Task: estimate the SevenNet-0 (machine-learned potential) result for HfSc3Ta4Ga4 (#107).
Answer: cell volume per atom 19 Å3/atom

Q: What does optB88-vdW give for CdSiN2 (#122) (ε_biax = +2.4% in the (001) plane)?
A: The cell volume per atom is 12 Å3/atom.